First-principles data

Task: estimate the r2SCAN+D4 result for monoclinic Zr₂ScO₅Br (P2₁/m, no. 11).
Answer: static dielectric constant 15.0

Q: What does r2SCAN+rVV10 give for cubic SrI₂ (Fm-3m, no. 225)?
A: The static dielectric constant is 8.6.

Q: What does r²SCAN give for aluminogermanate sodalite Al₃Li₄Ge₃O₁₂I?
A: The static dielectric constant is 5.4.

Task: estimate the r²SCAN result for tetradymite-type Sb₂Te₂S (R-3m, no. 166).
Answer: static dielectric constant 106.3

Q: What does r²SCAN give for orthorhombic GaY₃S₆ (Cmc2₁, no. 36)?
A: The static dielectric constant is 12.8.

Task: estimate the r2SCAN+rVV10 result for monoclinic Al₂PbI₂Br₆ (C2/m, no. 12).
Answer: static dielectric constant 6.8

Task: estimate the r²SCAN result for beta-SrCN₂.
Answer: static dielectric constant 7.3

Q: What does r2SCAN+rVV10 give for monoclinic Sr₃As₁₀P₄ (P2₁/c, no. 14)?
A: The static dielectric constant is 16.6.

Task: estimate the r²SCAN result for cubic InPdTiLi (F-43m, no. 216).
Answer: static dielectric constant 32.4

Task: estimate the r²SCAN result for 3C-GeC.
Answer: static dielectric constant 10.5

Q: What does r²SCAN give for rhombohedral WMg₃O₆ (R3, no. 146)?
A: The static dielectric constant is 15.0.

Q: What does r²SCAN give for monoclinic ZnLi₂Se₂ (P2/m, no. 10)?
A: The static dielectric constant is 21.2.